Simulation summary

At the LAK on r2SCAN geometries level, an O atom (bonded to 2 In, 1 Ga and 1 Zn; 3.41 Å from the defect) at an O vacancy holding one H (charge +1; as H on metal; the missing O was bonded to 1 In and 2 Ga; nearest metals In at 2.0 Å, Ga at 2.7 Å, Ga at 2.9 Å, Zn at 3.2 Å and Zn at 3.3 Å) in amorphous InGaZnO4 of low density (4.75 g/cm³) (remark: such values missed their lab check; a learned potential made the glass; includes a lasting rearrangement of the glass; the sign means little, as η is near 1) shows a ¹⁷O quadrupolar coupling constant C_Q of 3.07 MHz. At the r2SCAN with semicore states level, an O atom (bonded to 3 In and 1 Zn at 2.04 to 2.20 Å) in amorphous 4:2:3 indium-gallium-zinc oxide (melt-quench model no. 1, without defects) (remark: such values missed their lab check; a learned potential made the glass; the sign means little, as η is near 1) shows a ¹⁷O quadrupolar coupling constant C_Q of 2.28 MHz. According to DFT-r2SCAN, an O atom (bonded to 1 In and 2 Ga; 2.62 Å from the defect) at interstitial H (charge -1; as a hydroxyl; nearest metals Ga at 2.5 Å, Ga at 2.5 Å, Ga at 2.5 Å, In at 2.5 Å and Ga at 3.1 Å) in amorphous indium gallium oxide with an atomic In:Ga ratio of 1:1 (remark: such values missed their lab check; a learned potential made the glass; metals trap two of the electrons, and in HSE06 such forms are almost never as stable as charge +1; includes a lasting rearrangement of the glass) has a ¹⁷O quadrupolar coupling constant C_Q of 3.16 MHz and a η$_{Q}$ of 0.37.